With DFT (r2SCAN), we obtain for TaCuAl in Amm2, #38 a longest distance from Ta to its first shell of neighbours of 3.092 Å.
Calculations on Ta<sub>2</sub>NbN<sub>3</sub> in Cm, #8 ((001) in-plane biaxial strain of -0.8%) with DFT (PBE) yield a longest distance from Ta to its first shell of neighbours of 2.244 Å and a strain normal to the (001) plane of 0.472 %.
Calculations on TaNbSe<sub>3</sub> in P2<sub>1</sub>/m, #11 (+3% uniaxial strain parallel to [010]) with DFT (PBE) yield a longest distance from Ta to its first shell of neighbours of 2.737 Å and a mean transverse strain of -0.708 %.
Calculations on Y<sub>2</sub>TaNbO<sub>8</sub> in Immm, #71 (at 5 gigapascals) with DFT (PBE) yield a longest distance from Ta to its first shell of neighbours of 2.045 Å and a change in volume of -2.808 %.